Computed values

According to GGA-PBEsol, La₂YLuO₆ [P3m1, no. 156] has a volume of 14.5 Å³ per atom. At the PET-OMAD-S+D3(BJ) (machine-learned potential) level, CdI2-type HfS₂ shows a volume of 20.3 Å³ per atom. According to GGA-PBE, Na3Li5Se4 [P-43m] has a volume of 21.6 Å³ per atom. According to PBE+D3(BJ), Zn₂PCl [P3m1, no. 156] has a volume of 22.1 Å³ per atom.